Calculated properties

HSE06 hybrid DFT predicts that Cd substituting for In in Ni3InN (Pm-3m) (1 in 8) has a density of states N(E) averaged over approximately EF ± 0.4 eV of 0.239 states/eV per atom. TM gives a neutral vacancy on the germanium sublattice (V_Ge) in Sc2GeN (No. 166) (28-atom cell, from the pure elements) (remark: doubtful: it includes the strain energy of another functional's geometry) a ΔEf of 2.31 eV. HSE12 gives the (001) surface of Zr3CoGe2 (No. 62) (15.6 Å film) (remark: doubtful: it includes the strain energy of another functional's geometry) a surface energy γ of 1.94 J/m^2. r²SCAN0 gives Si substituting for C (site 2 of 2) in C3N (Cmmm) (1 in 24) (remark: doubtful: the k-mesh, or the interpolation on it, may be too coarse) a calculated width of the largest electronic gap close to EF of 0.728 eV and a calculated electronic gap between occupied and empty levels of 0.728 eV. N12 predicts that Ti6CON (No. 102) has a density of states N(E) averaged over approximately EF ± 0.4 eV of 0.541 states/eV per atom. r2SCAN meta-GGA gives the (11-20) surface of ordered Hf0.5Zr0.5As0.5P0.5 (No. 160) (3.7 Å film) a density of states N(E) averaged over approximately EF ± 0.2 eV of 0.467 states/eV per atom. r2SCAN meta-GGA gives LuPdAl (P-62m) an enthalpy of formation of -0.91 eV atom⁻¹. DFT-LDA gives a neutral vacancy on the phosphorus sublattice (V_P) (site 1 of 6) in GaAlBP3 (No. 156) (48-atom cell, from the pure elements) (remark: doubtful: it includes the strain energy of another functional's geometry) a ΔEf of 3.48 eV. DFT (PBEsol) predicts that Y4AsTe3 (No. 139) has a bulk modulus K of 70 GPa. DFT (PBEsol) predicts that the (010) surface of ordered In0.8Ga0.2Te (No. 71) (9.2 Å film) has a surface energy γ of 0.26 J/m^2. PBEsol+DMFT predicts that WMo2VTe8 (P-6m2) has a maximum dynamically screened moment of a d shell in the paramagnetic state of 0.771 Bohr magnetons and an instantaneous d-shell moment (maximum over sites) of 2.007 Bohr magnetons. PET-OMat-S (machine-learned potential) predicts that FePt5Ni6 (No. 71) has a bulk modulus K of 181 GPa. HSE06 hybrid DFT predicts that the (001) surface of Au4Al (No. 87) (9.5 Å film) has a WF of 4.37 eV. DFT (PBEsol) predicts that Zn2PAt (No. 122) (remark: doubtful) has a total (electronic + ionic) dielectric constant of 13.7. HSE06 hybrid DFT predicts that NaAg3ZrSe4 (No. 215) has a calculated bandgap energy of 2.10 eV. DFT (PBEsol) predicts that Pb3S2Se (No. 11) (remark: doubtful: it relaxed to a cell whose proportions differ from the given one's by over 8%) has an enthalpy of formation of -0.54 eV atom⁻¹. r²SCAN+rVV10 gives Ru substituting for Ir (next to 4 Ir and 8 Nb) in Nb3Ir4Zn (P4/mmm) (1 in 16) a density of states N(E) averaged over approximately EF ± 0.4 eV of 0.755 states/eV per atom. r²SCAN+D3(BJ)+SOC predicts that neutral interstitial nitrogen (N_i) in InAl5N3P3 (No. 156) (48-atom cell, from the pure elements) has a ΔEf of -1.21 eV. r2SCAN meta-GGA gives a bismuth-for-zirconium substitution (Bi_Zr) (site 1 of 2) in Hf3Zr4TaN8 (No. 166) (1 in 8) a substitutional energy of 7.22 eV. MACE-MPA-0 (machine-learned potential) predicts that a neutral Ru vacancy in Nb2RuSi2 (C2/m) (30-atom cell, from the pure elements) (remark: doubtful: it relaxed to a cell whose proportions differ from the given one's by over 8%) has a ΔEf of 2.04 eV. DFT (PBEsol) predicts that BaSr3O3 (R3m) has a longitudinal wave speed cL in a polycrystal of 3.851 km s⁻¹, a polycrystalline shear wave velocity of 1.816 km s⁻¹ and a Debye temperature from elastic constants of 202.8 K. r2SCAN meta-GGA predicts that the (010) surface of Hf5C4N (Immm) (6.9 Å film) has a density of states N(E) averaged over approximately EF ± 0.2 eV of 0.159 states/eV per atom. r2SCAN meta-GGA gives the (110) surface of Zr2VN2 (No. 12) (8.2 Å film) a WF of 2.89 eV. rev-vdW-DF2 predicts that a niobium-for-titanium substitution (Nb_Ti) in TiMoS4 (No. 187) (11.1% Nb) has a density of states N(E) averaged over approximately EF ± 0.4 eV of 0.300 states/eV per atom. OFR2 gives a cadmium-for-silver substitution (Cd_Ag) in AgCu2MnSe4 (No. 121) (1 in 4) (remark: doubtful: it includes the strain energy of another functional's geometry) a substitutional energy of -1.14 eV. HSE03 gives SmRuGe (No. 129) a calculated bandgap energy of 0.00 eV. r2SCAN meta-GGA gives a manganese-for-iron substitution (Mn_Fe) in Fe3Ge (No. 221) (1 in 24) (remark: doubtful: the reference from which the result counts may be unsound) a substitutional energy of -0.03 eV. PBEsol+DMFT gives the (110) surface of Mn2CoSn (No. 216) (4.2 Å film) a maximum dynamically screened moment of a d shell in the paramagnetic state of 3.836 Bohr magnetons and an instantaneous d-shell moment (maximum over sites) of 3.932 Bohr magnetons. DFT (PBEsol) predicts that a slab cut parallel to the (11-20) plane of BaPdP (about 8 Å thick (on the ordered crystal's own axes), with Sr for the outermost Ba) has an average nearest-neighbor distance ⟨dNN⟩ of 2.603 Å, a thickness excluding van der Waals radii of 6.155 Å and a substituent–host NN distance in the slab of 3.264 Å. DFT-LDA predicts that a chlorine-for-iodine substitution (Cl_I) (next to 3 Mg) in Mg2VI6 (No. 2) (1 in 24) has a net magnetic moment of the simulation cell (spin only) of 12 Bohr magnetons and a largest on-site spin moment of 2.789 Bohr magnetons. Measurements on bulk SrCu2SiS4 (trigonal) find a band gap of 3.4 eV. N12 gives the (100) surface of SrCu2SiS4 (No. 121) (15.3 Å film) a calculated bandgap energy of 1.65 eV. WC gives Li2MgGeS4 (No. 82) a calculated width of the largest electronic gap close to EF of 2.869 eV and a calculated electronic gap between occupied and empty levels of 2.869 eV.